| formula | symmetry | method | result |
|---|---|---|---|
| intermetallic Mo2RuAl | P4mm | HSE | electronic density of states near the Fermi level (within about 0.2 eV) 0.637 states/eV per atom; average band velocity magnitude at E_F 3.553 10⁵ m/s |
| Ca2SiAl | Cmcm | r²SCAN | mass per unit volume 2.414 g cm⁻³; average nearest-neighbor distance ⟨d_NN⟩ 2.889 Å; cell parameter a 9.001 Å; lattice constant b 7.628 Å; lattice constant c 5.418 Å; mean Si-site bond distance (CN = 2) 2.695 Å |
| elpasolite (AlK2NaF6) | - | GGA-PBEsol | static relative permittivity 7.4 |
| strontium magnesium antimonide (SrMg5Sb4) | P-3m1 | rMS-RPBEl | electron effective mass m* 0.30 mₑ |